| formula | space group | case | theory | remark | result |
|---|---|---|---|---|---|
| ZrB2 | P6/mmm | dissolved Be, rich limits set by the pure elements or spontaneous vacancies, ignoring other compounds | DFT (r2SCAN) | this method missed its lab check; may not be converged with the cell's size; this route is in doubt | Q (V_Zr mechanism, equilibrium, Zr-rich, from the most stable site) 14.76 eV; equilibrium activation energy for diffusion by the Zr vacancy mechanism, relative to its most stable site (B-rich limit) 6.76 eV |
| cubic ZrN | Fm-3m | Os solute, rich limits set by the pure elements or spontaneous vacancies, ignoring other compounds | RPBE on r2SCAN geometries | the same calculation in r2SCAN missed its lab check; this route is in doubt | Q (V_Zr mechanism, equilibrium, Zr-rich, from the most stable site) 4.96 eV; equilibrium activation energy for diffusion by the Zr vacancy mechanism, relative to its most stable site (N-rich limit) 2.19 eV |